Computed values

[DD-r²SCAN] 4H-SiC [P63mc], C on Si's site next to N on C's site, in its lowest form at each charge (remark: not checked against measurements): (0/-) charge transition level above the VBM = 3.03 eV, linear pressure coefficient of ε(0/-1) − E_VBM = 2 meV/GPa, linear pressure coefficient of E_CBM − ε(0/-1) = 1 meV/GPa
[PBEsol on r²SCAN geometries] TiSi [Pnma], tungsten diffusion by exchange with a vacancy, on the Ti site, paired with a V_Ti, axes b < c < a (remark: not checked against measurements; activation energies built on it missed their lab check): migration energy along [010] = 4.12 eV, upper-bound activation energy for migration in three dimensions = 4.34 eV, highest saddle-point energy for solute jumps, relative to the most stable solute–vacancy pair = 4.12 eV